Computed values

- RbLiPbF6 (P312, no. 149), using the RbLiGeF6 cell parameters: evGW@r²SCAN calculated smallest direct gap 8.772 eV